compound	symmetry	functional	density [g/cm^3]	signed distance to the hull of all other phases (positive above) [meV/atom]	electronic DOS g(E$_F$) [per eV per atom]
Dy$_2$Co$_2$I	P6$_3$/mmc	r2SCAN	8.18	-34	0.42